First-principles data

formula  symmetry  theory  result
Ba2O6PdTh  Fm-3m  r²SCAN  number of 5p electrons per barium atom in filled states 5.9; centre of gravity of the occupied Ba 5p states with respect to the top of the valence band -11.22 eV; number of 4d electrons per palladium atom in filled states 7.8; centre of gravity of the occupied Pd 4d states with respect to the top of the valence band -3.27 eV; number of 6d electrons per thorium atom in filled states 1.7; centre of gravity of the occupied Th 6d states with respect to the top of the valence band -2.91 eV
PrRhSn  P-62m  r²SCAN  absorption cross section per unit volume of a small sphere in water from 400 to 700 nm 12 μm²/μm³; absorption cross section per unit volume of a small sphere in water from 700 to 1350 nm 5.7 μm²/μm³